Computed values

With B3LYP-D4/C-PCM with no outer waters, we obtain for [Pb(C4H5O6)(H2O)4]⁺(aq) (roughly square pyramidal, singlet, ligand bound by 1 carboxyl O, protonated at alcohol O ×2 and carboxyl O; ligand, in any protonation state: L-tartrate) a Pb–O(carboxyl) distance of 2.495 Å, a minimum Pb–O(H2O) bond distance of 2.545 Å and a longest Pb–OH2 bond length of 2.685 Å.